DFT results

With DFT (r2SCAN), we obtain for a free-standing 0.42 nm thick (110) film of Al3Zr (I4/mmm) (D023 structure, 3 atomic layers, both faces Al-terminated) (remark: not checked against measurements; partly reconstructed from the ideal cut) a per-atom excess energy E_exc vs. bulk (0 K, extra atoms vs. Al metal) of 0.695 eV per atom and an excess energy normalised by nominal surface area (T = 0 K, extra atoms referred to aluminum metal) of 1.37 J/m2.
Calculations on a free-standing [110] nanowire (d = 1.14 nm) of PtAl₂ (Fm3̄m) (wire stoichiometry Al₁₆Pt₉, 25 atoms in the 1D unit cell) with RPBE on rescaled r2SCAN geometries (remark: not checked against measurements) yield a per-atom excess energy E_exc vs. bulk (0 K, extra atoms vs. Pt metal) of 0.385 eV per atom and an excess energy normalised by nominal surface area (T = 0 K, extra atoms referred to platinum metal) of 1.00 J/m2.